Computed values

Ga4NP2Sb (space group P3m1) (-2% uniaxial strain along [1-100]) was studied in HISS, where its computed band gap equals 0.00 eV.
Within PBEsol, RaNaSF (space group P4/nmm) is found to have a computed band gap of 2.90 eV.
Ti3Cu (space group Pm-3n) was studied in PBEsol+DMFT, where its computed band gap equals 0.00 eV.
Within PBEsol, Zr3Ti3Al2Si (space group P-62m) (at the lattice parameters of Zr3Ti3Sn2Si) is found to have a computed band gap of 0.00 eV.
Within HSE06+D3(BJ), HfTiTe4 (space group P2/m) (under 6 GPa) is found to have a computed band gap of 0.00 eV.
Ca2RhNiGe2 (space group P-4m2) was studied in HSE06, where its computed band gap equals 0.00 eV.
ZrSi2 (space group P6222) was studied in HSE12s, where its computed band gap equals 0.00 eV. When ZrSi2 (Cmcm) is measured, the band gap is 0 eV (metallic, no gap).
Within HSE06, BaCa2Mg (space group P4/mmm) is found to have a computed band gap of 0.00 eV.